Q: What does PET-MAD-S 1.6 (machine-learned potential) give for the (110) surface of Y3AlN (Cmcm) (6.8 Å film)?
A: The E_surf is 1.19 J m⁻².

Q: What does PET-OMat-S (machine-learned potential) give for the (010) surface of InAlN2 (Pna21) (10.0 Å film)?
A: The E_surf is 1.74 J m⁻².

Q: What does DFT (r2SCAN) give for the (101) TiNb₂Ga₂ surface (P4/mbm, tetragonal) (thickness t = 12.4 Å)?
A: The E_surf is 2.36 J m⁻².

Q: What does DFT-PBEsol give for the (112̄0) NaIBr₂ surface (P6₃/mmc, hexagonal) (thickness t = 4.6 Å)?
A: The E_surf is 0.07 J m⁻².

Q: What does DFT-PBEsol give for the (100) Co₇Ga₃ surface (C2/m, monoclinic) (thickness t = 11.3 Å) (remark: doubtful: the cells may differ in a second way, such as a distortion that only some of them made, so their differences needn't come from the stated change)?
A: The E_surf is 2.04 J m⁻².

Task: estimate the r2SCAN+D3(BJ) result for the (110) Sc₄AgCu surface (P4/mmm, tetragonal) (thickness t = 6.9 Å).
Answer: E_surf 1.50 J m⁻²

Task: estimate the DFT-PBEsol result for the (010) Co₄Al₅Si surface (C2/m, monoclinic) (thickness t = 5.9 Å).
Answer: E_surf 2.02 J m⁻²

Task: estimate the WC result for the (100) surface of FePt4Ni4 (I4/mmm) (7.8 Å film) (remark: doubtful: it includes the strain energy of another functional's geometry).
Answer: E_surf 2.75 J m⁻²

Task: estimate the HISS result for the (100) beta-NaFeO2-type magnesium tin nitride surface (thickness t = 14.8 Å) (remark: doubtful: it includes the strain energy of another functional's geometry).
Answer: E_surf 1.90 J m⁻²

Q: What does DFT-PBEsol give for the (101) Co₂Fe surface (I4/mcm, tetragonal) (thickness t = 8.6 Å)?
A: The E_surf is 2.08 J m⁻².

Q: What does DFT (r2SCAN) give for the (100) surface of Sc2Ru3Al (Cmmm) (10.8 Å film)?
A: The E_surf is 2.15 J m⁻².

Task: estimate the DFT (r2SCAN) result for the (11-20) surface of Sc3C (R-3m) (9.8 Å film).
Answer: E_surf 1.56 J m⁻²